- intermetallic Sc5MgCu4 [P4/m, no. 83], (120) surface: r²SCAN surface energy per unit area 1.47 J/m2
- BaTi5O11 (barium titanium oxide) [P21/c, no. 14], (001) surface: r²SCAN (remark: perhaps lowered by a distortion) surface energy per unit area 0.90 J/m2
- ZnBeTe2 (zinc beryllium telluride) [P-4m2, no. 115], (112) surface: r2SCAN+rVV10 surface energy per unit area 0.49 J/m2
- VMnP (vanadium manganese phosphide) [Pnma, no. 62], (101) surface: r2SCAN+rVV10 surface energy per unit area 2.46 J/m2
- W3SeS5 [Cc, no. 9], (101) surface: r2SCAN+rVV10 surface energy per unit area 1.32 J/m2
- La2NiTiO6 [P21/c], (100) surface: r²SCAN surface energy per unit area 1.31 J/m2
- Ba3PtN (barium platinum nitride) [Cmcm, no. 63], (130) surface: r²SCAN (remark: perhaps lowered by a distortion) surface energy per unit area 0.28 J/m2
- hexagonal close-packed Tl, (0001) surface: r²SCAN surface energy per unit area 0.36 J/m2 [measured: Tl (phase not stated): mean surface energy 0.56 J/m² (553 K)]
- MnFe4Si3 (manganese iron silicide) [Im-3m, no. 229], (321) surface: r²SCAN surface energy per unit area 2.33 J/m2
- LiMnPd14S16 [C2], (110) surface: r²SCAN (remark: may be polar) surface energy per unit area 0.76 J/m2
- Mn2FeN3 (manganese iron nitride) [I4/mmm, no. 139], (001) surface: r²SCAN surface energy per unit area 1.08 J/m2
- TaO (tantalum oxide) [Pm-3m, no. 221], (100) surface: PBEsol surface energy per unit area 1.86 J/m2
- TiWC2 (titanium tungsten carbide) [R3m, no. 160], (01-18) surface: r²SCAN surface energy per unit area 2.89 J/m2
- RhSbTe [Pnma], (100) surface: r²SCAN surface energy per unit area 0.62 J/m2
- BaCu5Si3 (barium copper silicide) [Cmcm, no. 63], (131) surface: r²SCAN surface energy per unit area 1.06 J/m2
- AgAuSc2O4 [R-3m], (10-17) surface: r2SCAN+rVV10 surface energy per unit area 1.21 J/m2
- intermetallic AcCu3 [Immm, no. 71], (130) surface: r2SCAN+rVV10 surface energy per unit area 1.14 J/m2
- CoSeS [P213, no. 198], (201) surface: r²SCAN surface energy per unit area 0.72 J/m2
- Pd8InB (palladium indium boride) [R-3, no. 148], (0001) surface: r²SCAN surface energy per unit area 1.31 J/m2
- Mn2Cr5SbO12 [P-3m1], (0001) surface: r2SCAN+U (remark: may be polar) surface energy per unit area 0.86 J/m2
- NaLaTi2O6 [Cmmm], (021) surface: r²SCAN surface energy per unit area 1.22 J/m2
- LiPb3SiSe4Br3 [P-3, no. 147], (21-31) surface: r²SCAN surface energy per unit area 0.20 J/m2
- BaLa2O4 (barium lanthanum oxide) [Fd-3m, no. 227], (211) surface: r2SCAN+rVV10 (remark: may be polar) surface energy per unit area 1.07 J/m2
- Sc3Zr4Ir4Cu3Sn3Sb4 [C2, no. 5], (421) surface: r²SCAN (remark: may be polar) surface energy per unit area 1.65 J/m2